First-principles data

Formula, Symmetry, Case, Functional, Remark, Result
Si2N2O, Cmc21, "C on N's site next to N on O's site, charge -1, spin 1/2, about C1 symmetry, nucleus: Si with 1 O at 1.63 Å, 2 N at 1.72 to 1.74 Å and 1 C at 1.79 Å, 1.79 Å from the atom with the most spin", HSE, -, atomic spin population (Voronoi partitioning) 0.021 electrons; integrated s spin density inside the atomic PAW sphere -0.004 electrons; net p-electron spin within the atom's projector augmented-wave sphere -0.004 electrons; d-orbital spin population in the atom's PAW sphere 0.011 electrons
the reaction CH3CH2I* → C2H5* + I* on Ir(111) precovered with 1.9 (Cp) per nm², -, 1.61 nm² cell, rev-vdW-DF2, the layer has a lower arrangement that the search missed; further bonds break past the saddle, "d(C–I) at the transition state for the bond being cleaved 2.60 Å; absolute value of the transition-state imaginary frequency, frozen slab 82 cm^-1; net charge on the adsorbate at the saddle point (Bader partitioning) 0.08 e; ZPVE correction to the forward barrier height -0.12 eV"